First-principles data

Task: estimate the DFT-PBEsol result for Co3CuAl2 [P3m1] (at 6 GPa).
Answer: ΔV/V0 -3.452 %

Task: estimate the r2SCAN+D3(BJ) result for C8H12O4 [P-1] (under an applied pressure of 2 GPa) (remark: doubtful: two programs disagree under rVV10).
Answer: ΔV/V0 -8.497 %

Task: estimate the DFT-r2SCAN result for Ge3AsO4F3 [R3] (under an applied pressure of 2 GPa).
Answer: ΔV/V0 -10.14 %

Task: estimate the DFT-PBEsol result for Ni4Co3 [I4/mmm] (under an applied pressure of 6 GPa).
Answer: ΔV/V0 -2.380 %

Task: estimate the DFT-r2SCAN result for Al2CuNi3Hf2 [P3m1] (under an applied pressure of 9 GPa).
Answer: ΔV/V0 -4.862 %

Q: What does DFT-r2SCAN give for Zn3Mg4O7 [R-3m] (under an applied pressure of 4 GPa)?
A: The ΔV/V0 is -2.109 %.

Q: What does DFT-r2SCAN give for V2B [I4/mcm] (at 10 GPa)?
A: The ΔV/V0 is -3.584 %.

Task: estimate the DFT-HSE06 result for Be5Cd3S4Se4 [P3m1] (under an applied pressure of 8 GPa).
Answer: ΔV/V0 -9.364 %